DFT results

PET-OMat-S+D3(BJ) (machine-learned potential) gives Y substituting for Zr in ZrO2 in P42/nmc (1 in 8) a substitution energy of 2.1 eV.
DFT (PBE) gives a gallium-on-aluminum substitution (next to 5 Al and 7 Cu) in monoclinic Cu₃Al₄ in C2/m (1 in 20) a substitution energy of 0.2 eV.
DFT (PBEsol) predicts that monoclinic TiV₃CoPd₃Si₄ in Pm has a mean distance from Co to its 4 nearest neighbours of 2.301 Å and a mean distance from Pd to its 4 nearest neighbours of 2.387 Å.
MACE-MPA-0 (machine-learned potential) gives monoclinic Ge₂SiN₄(0 1 0) in P2₁/m (4.5 Å film) a surface energy of 2.0 J/m².
DFT (PBE) predicts that trigonal In₂GaAlN₄(112̄0) in P3m1 (5.1 Å film) has a mean distance to the nearest neighbour of 1.936 Å, a distance between the film's outermost nuclei of 3.664 Å and a shortest distance between two atoms of 1.812 Å.
AM05 predicts that KNiS2 in C2/c has a density of states within about 0.2 eV of the Fermi level of 0.663 states/eV per atom.
When GaSb (F-43m) is measured, the ionisation energy is 4.76 eV. HSE06@PBE gives wurtzite GaSb(101̄0) (7.5 Å film) an ionization potential of 4.8 eV.
DFT (PBEsol) predicts that a gallium-on-tin substitution (next to 3 Ge and 1 Si) in trigonal Sn₂SiGe₃ in P3m1 (1 in 8) has a substitution energy of -0.1 eV.
DFT (PBE) gives I substituting for S (site 1 of 4) in Mo3ReS8 in Pmm2 (1 in 16) (remark: doubtful: it includes the strain energy of another functional's geometry) a substitution energy of 1.3 eV.
PW91 predicts that a neutral Si vacancy in SiGe in Cmc21 (under +2.4% of biaxial strain in the (10-10) plane, 32-atom cell) has a calculated gap between filled and empty levels of 0.000 eV.
DFT (PBE) gives orthorhombic Ni₂Cu₃(0 0 1) in Immm (12.7 Å film) a work function of 4.5 eV.
r2SCAN+rVV10 gives a neutral fluorine interstitial in orthorhombic Sn₃GeO₈ in Pmmm (24-atom cell) a net spin moment of the cell of 1 μB and a largest spin moment on one atom of 0.645 μB.
DFT (PBE) gives monoclinic B₄N₃P in Cm (remark: without LO-TO splitting) a highest zone-center phonon frequency of 1044 cm⁻¹.
DFT-LDA gives SnGeSiN4 in Cc (remark: doubtful: it includes the strain energy of another functional's geometry) a formation energy of -0.5 eV per atom.
SevenNet-l3i5 (machine-learned potential) predicts that tetragonal HfZrSiGeO₈ in I4̄m2 has a shear modulus (Hill average) of 86.78 GPa, a Young's modulus (Hill average) of 227.8 GPa, an elastic constant C11 of 356.9 GPa, an elastic constant C12 of 70.58 GPa, an elastic constant C13 of 139.6 GPa and an elastic constant C33 of 437.5 GPa.
rev-vdW-DF2 predicts that a sheet of rhombohedral WSTe in R3m (1 layer) (remark: doubtful) has an electron affinity of 4.6 eV.